Calculated properties

revPBE gives a (001)-oriented nickel surface (5.2 Å film) an E_vac − EF of 4.8 eV. Experimentally, it has a work function of 5.22 eV ((001) face).
DFT-PBE predicts that rhombohedral LiMgOs₂O₆ (space group R32, #155) has a volume per atom of 10 Å³/atom.
DFT-PBE gives N substituting for O (next to 1 Hf and 2 Ru) in HfRu2IrO8 (space group Immm) (1 in 16) (remark: doubtful: it includes the strain energy of another functional's geometry) a substitutional energy of 2.7 eV.
DFT (LDA) predicts that monoclinic W₂MoSi₃Ge₃ (space group C2, #5) has a volume per atom of 14 Å³/atom.
PET-MAD-S 1.6+D3(BJ) (machine-learned potential) predicts that monoclinic GeHf₂N₄ (space group P2₁/m, #11) has a volume per atom of 15 Å³/atom.
SevenNet-l3i5 (machine-learned potential) gives the (110) surface of Ca3CdO4 (space group P4/mmm) (11.9 Å film) a surface energy per unit area of 0.6 J m-2.
PET-OMat-S (machine-learned potential) predicts that a (110)-oriented tetragonal IrCo₂Ga₃ surface (space group P4/mmm, #123) (4.1 Å film) has a surface energy per unit area of 1.4 J m-2.
DFT (LDA) predicts that hexagonal boron nitride (space group P6̄m2, #187) has a ΔHf of -1.7 eV atom⁻¹. Measurements on BN (phase not stated) find a formation enthalpy of -59.97 kcal/mol, or -1.3 eV/atom (298 K, crystalline, fluorine bomb calorimetry).
DFT-PBEsol predicts that InAlGa2As3Sb (space group Cm) has an average bond length from Ga to its 4 closest atoms of 2.527 Å and an average bond length from Al to its 4 closest atoms of 2.523 Å.
DFT-PBEsol gives a v(Li)⁰ center in rhombohedral elemental lithium (space group R3̄m, #166) (under +2% of biaxial strain in the (111) plane, 36-atom cell) a D(E) averaged from about 0.4 eV below to about 0.4 eV above EF of 0.470 states/eV per atom.
DFT-PBEsol predicts that O substituting for N in Ti3CN2 (space group P-3m1) (1 in 8) (remark: doubtful: it includes the strain energy of another functional's geometry) has a substitutional energy of -1.4 eV.
DFT-PBE predicts that a (101)-oriented tetragonal KFe₂As₂ surface (space group I4/mmm, #139) (3.6 Å film) has a total magnetic moment per atom of 0.9 Bohr magnetons per atom.
DFT-PBE gives a (001)-oriented tetragonal tin difluoride surface (space group P4₁2₁2, #92) (6.4 Å film) an ionization potential of 5.6 eV.
rev-vdW-DF2 predicts that hexagonal tungsten(IV) sulfide (space group P6₃/mmc, #194) (remark: doubtful: it includes the strain energy of another functional's geometry) has a ΔHf of -1.0 eV atom⁻¹. In the lab, WS2 (P63/mmc) shows a formation enthalpy of -259.41 kJ/mol (298 K).
DFT-PBE predicts that a Ti(Bi) center in tetragonal bismuth oxyselenide (space group I4/mmm, #139) (1 in 10) (remark: doubtful) has a net magnetic moment of the simulation cell (spin only) of 0.927 μ_B.
DFT (LDA) gives a (0001)-oriented hexagonal Ti₃Se₄ surface (space group P6₃/m, #176) (5.3 Å film) an ionization potential of 4.7 eV.
DFT-PBEsol predicts that a (001)-oriented tetragonal In₂Ga surface (space group I4/mmm, #139) (12.6 Å film) has an E_vac − EF of 4.2 eV.
RPBE gives a Pt(Au) center in cubic NaAu₂ (space group Fd3̄m, #227) (6.25% Pt) (remark: doubtful) a D(E) averaged from about 0.4 eV below to about 0.4 eV above EF of 0.268 states/eV per atom.
DFT-HSE06 predicts that an ultrathin sheet of rhombohedral vanadium tribromide (space group R3̄, #148) (1 layer) has a total magnetic moment per atom of 0.5 Bohr magnetons per atom.
SevenNet-0 (machine-learned potential) gives a Mg(Li) center in trigonal lithium metaniobate (1 in 8) a substitutional energy of -1.3 eV.
EAM (force field) gives Al6AgAu (space group P4/mmm) a volume per atom of 17 Å³/atom.
DFT (LDA) predicts that an ultrathin sheet of monoclinic HfSn₄S₁₀ (space group C2/m, #12) (2 layers) (remark: doubtful: the k-mesh, or the interpolation on it, may be too coarse) has an ionization potential of 6.8 eV.
PBE+D3(BJ) predicts that a Liᵢ⁰ center in β-trisilicon tetranitride (42-atom cell) has a computed widest band gap in the vicinity of the Fermi level of 4.263 eV and a computed electronic gap between occupied and empty levels of 0.000 eV. When undoped Si3N4 (amorphous) is measured, the band gap is 5.0 eV (298 K).
DFT-HSE06 gives a v(Ga)⁰ center (next to 4 As) in orthorhombic Ga₂AlAs₂Sb (space group Imm2, #44) (30-atom cell) (remark: doubtful) a net magnetic moment of the simulation cell (spin only) of 0.000 μ_B and a maximum site-projected spin moment of 0.000 μ_B.
GLLB-SC predicts that a (001)-oriented orthorhombic sodium metatantalate surface (space group Pnma, #62) (5.5 Å film) has a computed smallest direct gap of 6.205 eV. When bulk NaTaO3 (orthorhombic, Pnma) is measured, the band gap is 4.1 eV (direct).
DFT (LDA) predicts that an ultrathin sheet of monoclinic SnSSe (space group C2/m, #12) (1 layer) has a cleavage energy Ecl of 0.2 J m-2.
DFT-PBEsol predicts that monoclinic ScCu₂InO₄ (space group C2/m, #12) has an electron effective mass m* of 0.51 m₀.
rSCAN gives a (0001)-oriented C40 niobium disilicide surface (10.9 Å film) a D(E) averaged from about 0.2 eV below to about 0.2 eV above EF of 0.701 states/eV per atom.
DFT-PBE predicts that a Co(Al)⁰ center in cubic cobalt monoaluminide (space group P2₁3, #198) (32-atom cell) has a near-EF spin polarization of -19.41 %, a net magnetic moment of the simulation cell (spin only) of 8.017 μ_B and a maximum site-projected spin moment of 1.546 μ_B.
DFT-PBEsol predicts that a (0001)-oriented dhcp palladium surface (11.3 Å film) has an E_vac − EF of 5.4 eV. As measured, Pd (Fm-3m) has a work function of 4.99 eV (value at 0 K, vacuum thermionic emission).
SevenNet-0 (machine-learned potential) gives monoclinic W₅Ge₂Si₈ (space group C2/m, #12) a bulk modulus B0 of 200 GPa.
DFT-PBE gives a v(Sb)⁰ center (next to 6 Te) in a sheet of GeSb₂Se₂Te₂ (28-atom cell) (remark: doubtful) an E_vac − EF of 5.7 eV.